Calculated properties

Task: estimate the r2SCAN result for tetragonal Cr2NiRu (P4/mmm).
Answer: R at λ = 450 nm 63 %, R at λ = 550 nm 65 %, R at λ = 633 nm 61 % and R at λ = 650 nm 60 %

Q: What does r2SCAN give for rhombohedral CaNiCuGa (R3m)?
A: The R at λ = 450 nm is 49 %, the R at λ = 550 nm is 52 %, the R at λ = 633 nm is 55 % and the R at λ = 650 nm is 57 %.

Task: estimate the r2SCAN result for Sr3Ni4Al2 (C2/m).
Answer: R at λ = 450 nm 51 %, R at λ = 550 nm 52 %, R at λ = 633 nm 55 % and R at λ = 650 nm 56 %

Task: estimate the r2SCAN result for tetragonal Hf2CrPd (P4/mmm).
Answer: R at λ = 450 nm 48 %, R at λ = 550 nm 52 %, R at λ = 633 nm 55 % and R at λ = 650 nm 55 %

Q: What does r2SCAN+rVV10 give for Y4SiAsTe2 (P2/m)?
A: The R at λ = 450 nm is 33 %, the R at λ = 550 nm is 34 %, the R at λ = 633 nm is 35 % and the R at λ = 650 nm is 35 %.

Task: estimate the r2SCAN result for orthorhombic NbPdAu (Pnma).
Answer: R at λ = 450 nm 49 %, R at λ = 550 nm 53 %, R at λ = 633 nm 59 % and R at λ = 650 nm 60 %

Task: estimate the r2SCAN result for hexagonal Sc2MoFe3 (P6_3/mmc).
Answer: R at λ = 450 nm 52 %, R at λ = 550 nm 54 %, R at λ = 633 nm 56 % and R at λ = 650 nm 57 %

Q: What does r2SCAN give for Sc6RhSn2 (P-62m)?
A: The R at λ = 450 nm is 40 %, the R at λ = 550 nm is 44 %, the R at λ = 633 nm is 43 % and the R at λ = 650 nm is 43 %.

Task: estimate the r2SCAN result for RhSn (P63/mmc).
Answer: R at λ = 450 nm 50 %, R at λ = 550 nm 58 %, R at λ = 633 nm 62 % and R at λ = 650 nm 63 %

Task: estimate the r2SCAN result for orthorhombic ScPdPt (Cmcm).
Answer: R at λ = 450 nm 52 %, R at λ = 550 nm 52 %, R at λ = 633 nm 49 % and R at λ = 650 nm 50 %

Task: estimate the r2SCAN result for cubic CrMnFeSi (F-43m).
Answer: R at λ = 450 nm 63 %, R at λ = 550 nm 57 %, R at λ = 633 nm 57 % and R at λ = 650 nm 56 %

Q: What does r2SCAN give for orthorhombic TaW (Imma)?
A: The R at λ = 450 nm is 51 %, the R at λ = 550 nm is 53 %, the R at λ = 633 nm is 56 % and the R at λ = 650 nm is 57 %.

Q: What does r2SCAN give for monoclinic ZrAuZn11 (C2/m)?
A: The R at λ = 450 nm is 58 %, the R at λ = 550 nm is 55 %, the R at λ = 633 nm is 58 % and the R at λ = 650 nm is 58 %.

Q: What does r2SCAN+rVV10 give for monoclinic HgCd2In2Br6 (P2/m)?
A: The R at λ = 450 nm is 19 %, the R at λ = 550 nm is 13 %, the R at λ = 633 nm is 28 % and the R at λ = 650 nm is 31 %.

Task: estimate the r2SCAN result for La5InGa4 (P4/mmm).
Answer: R at λ = 450 nm 62 %, R at λ = 550 nm 63 %, R at λ = 633 nm 58 % and R at λ = 650 nm 59 %

Task: estimate the r2SCAN result for orthorhombic LaNi2Zn (Pmmn).
Answer: R at λ = 450 nm 55 %, R at λ = 550 nm 58 %, R at λ = 633 nm 59 % and R at λ = 650 nm 59 %

Q: What does r2SCAN give for rhombohedral Hf2CuZn16 (R3m)?
A: The R at λ = 450 nm is 56 %, the R at λ = 550 nm is 56 %, the R at λ = 633 nm is 56 % and the R at λ = 650 nm is 55 %.

Q: What does r2SCAN give for tetragonal PaFeAsN (P4/nmm)?
A: The R at λ = 450 nm is 34 %, the R at λ = 550 nm is 37 %, the R at λ = 633 nm is 51 % and the R at λ = 650 nm is 52 %.

Task: estimate the r2SCAN result for monoclinic PdAuGa2 (P2_1/m).
Answer: R at λ = 450 nm 61 %, R at λ = 550 nm 69 %, R at λ = 633 nm 68 % and R at λ = 650 nm 67 %

Q: What does r2SCAN give for tetragonal Ca2Ni2GeSi (P4mm)?
A: The R at λ = 450 nm is 37 %, the R at λ = 550 nm is 54 %, the R at λ = 633 nm is 47 % and the R at λ = 650 nm is 45 %.

Task: estimate the r2SCAN result for tetragonal SrAg12 (I4/mmm).
Answer: R at λ = 450 nm 80 %, R at λ = 550 nm 86 %, R at λ = 633 nm 88 % and R at λ = 650 nm 89 %

Q: What does r2SCAN give for rhombohedral SrRhCuIn (R3m)?
A: The R at λ = 450 nm is 47 %, the R at λ = 550 nm is 51 %, the R at λ = 633 nm is 54 % and the R at λ = 650 nm is 55 %.

Q: What does r2SCAN give for tetragonal Rh2CrGa (P4/mmm)?
A: The R at λ = 450 nm is 48 %, the R at λ = 550 nm is 53 %, the R at λ = 633 nm is 53 % and the R at λ = 650 nm is 53 %.

Q: What does r2SCAN give for orthorhombic Cu2Au5Si (Cmcm)?
A: The R at λ = 450 nm is 56 %, the R at λ = 550 nm is 65 %, the R at λ = 633 nm is 72 % and the R at λ = 650 nm is 73 %.